First-principles data

formula & case & method & remark & intrinsic coercive field from the maximum slope of the switching path, forward [MV/cm] & theoretical intrinsic coercivity from the steepest slope of the polarization-reversal path, backward [MV/cm] \\
\hline
gadolinium- and titanium-doped Pca2_1 ZrO2 with the two dopants on 6.25% and 3.12% of the cation sites respectively and 1.56% of the O sites vacant for charge compensation & stress-free, one quasi-random Zr29Gd2TiO63 cell, uniform polarization reversal with oxygen crossing the cation planes, through Pbcm & DFT-LDA & the same calculation in r2SCAN+rVV10 missed its lab check; real films switch at far lower fields & 14.9 & 15.4 \\